Simulation summary

* V6IrGa (Pm-3, No. 200), point defect Ge_{Ga}, 1-in-4 replacement: rVV10 density of states within about 0.4 eV of the Fermi energy 1.021 states/eV per atom
* LaNiO3 (R-3c, No. 167), point defect Ca_{La}, 1-in-8 replacement: r2SCAN meta-GGA (remark: doubtful) substitution energy E_sub 2.94 eV
* Sc2CuGa3 (P3m1), (11-20) surface, 8.4 Å film: HISS electron work function 4.31 eV
* Rb2NbCl6 (Fm-3m, No. 225), point defect V_{Nb}[0], 36-atom cell, μi = μi(pure element): DFT (PBEsol) E_form 5.90 eV
* SnS (P4/m, No. 83), point defect Se_{S} (site 1 of 2), 1-in-16 replacement: rVV10 substitution energy E_sub 0.28 eV
* Hf12ZrAl3 (P4/mmm, No. 123), point defect Al_{Hf}[0] (site 2 of 5), 32-atom cell, μi = μi(pure element): SevenNet-0 (machine-learned potential) E_form -0.40 eV
* In2AlPSb2 (I-4m2, No. 119): DFT (PBEsol) elastic stiffness c33 77.39 GPa, elastic stiffness c44 33.91 GPa, isotropic Poisson ratio (VRH) 0.285, HV (empirical estimate) 4.020 GPa, longitudinal wave speed cL in a polycrystal 4.218 km/s, transverse sound velocity vt of the polycrystalline aggregate 2.312 km/s
* La2Rh2Pd (1 0 0) surface (P4/mbm, No. 127), thickness t = 7.4 Å: HISS theoretical bandgap 0.00 eV